With MACE-MPA-0 (machine-learned potential), we obtain for La4Si3GeO14 in Pm a cell volume per atom of 15.4 Å3/atom. With DFT-PBEsol, we obtain for Cd₃ZnS₄ in No. 160 a cell volume per atom of 23.3 Å3/atom. With DFT (LDA), we obtain for Bi₂WO₆ in No. 41 a calculated Eg of 2.13 eV. With PBEsol+DMFT, we obtain for TiNbAlC in No. 186 a largest paramagnetic-state d-shell local moment at long times of 0.065 Bohr magnetons, a maximum equal-time d-shell moment of 1.692 Bohr magnetons and a quasiparticle mass enhancement of 1.090. With DFT-HSE06, we obtain for Cu3Au-type TiIr₃ ((111) biaxial strain, ε∥ = +2%, ε⊥ = 0) an average DOS within approximately ±0.2 eV of the Fermi level of 0.514 states/eV per atom, a ⟨vF⟩ of 5.477 10⁵ m/s, an energy difference ΔE with respect to the unstrained lattice of 28.06 meV/atom and a mean in-plane normal stress in the tension-positive convention of 15.05 GPa. With MS1, we obtain for LaAlSi in No. 187 (in the LaAlGe lattice) (remark: doubtful) a ⟨vF⟩ of 3.762 10⁵ m/s. With AM05, we obtain for NaYS₂ in No. 141 (remark: doubtful: it includes the strain energy of another functional's geometry) a formation enthalpy of -1.78 eV per atom. With DFT-r2SCAN, we obtain for Ga₅AlSb₆ in No. 21 a conduction-band effective mass of 0.04 m₀. Calculations on Ta₅V₂ in No. 166 with PET-OMAD-S (machine-learned potential) yield a formation enthalpy of 0.03 eV per atom. With rVV10, we obtain for Ti₂TaS₅Se in No. 156 (pressurized to 6 GPa) (remark: without LO-TO splitting) a highest Γ-point phonon frequency of 403 cm^-1. Calculations on Cd₄BeTe₅ in No. 160 ([0001] axis strained uniaxially by -1%) with HISS+SOC yield a calculated Eg of 1.80 eV. With PET-OMAD-S (machine-learned potential), we obtain for Mg₄SnSe₂Te₃ in No. 160 (remark: without LO-TO splitting) a highest Γ-point phonon frequency of 282 cm^-1. With r²SCAN+D3(BJ), we obtain for KNaGe2H6 in Pm a calculated Eg^dir of 2.577 eV. Calculations on Pb₂Zn₂Se₃Te in No. 6 with DFT-PBEsol yield a cell volume per atom of 27.9 Å3/atom. With PET-OMat-S (machine-learned potential), we obtain for Nb2W2C3 in Imm2 a cell volume per atom of 12.1 Å3/atom. With DFT-r2SCAN, we obtain for SrLu₂S₂H₄ in No. 139 (uniaxially strained by +1% along [100], zero transverse strain) (remark: without LO-TO splitting) a highest Γ-point phonon frequency of 1126 cm^-1.